LiMgGa2Ge2 in P3m1, No. 156 was studied in AM05, where its N(E) within ~0.2 eV of EF equals 0.290 states/eV per atom.
Ga2B3P5 in Imm2 was studied in DFT (PBEsol), where its cell volume per atom equals 15 Å³/atom.
Within PW91, Ta2Br in C2/m, No. 12 is found to have a cell volume per atom of 20 Å³/atom.
As measured, NbN (phase not stated) has a formation enthalpy of -59 kcal/mol (298 K). Within SCAN, zinc-blende NbN in F-43m (remark: doubtful: it includes the strain energy of another functional's geometry) is found to have a formation energy per atom of -0.9 eV per atom.